Computed values

La2YTh [P4/mmm] by PBEsol -> E_form 0.06 eV per atom
Hg₂Mg₃Ba [P6/mmm] by PBEsol -> E_form -0.36 eV per atom
NbH [Cccm] by r2SCAN -> E_form -0.28 eV per atom
Pd₂CaLiH₆ [Fm-3m] by PBEsol -> E_form -0.49 eV per atom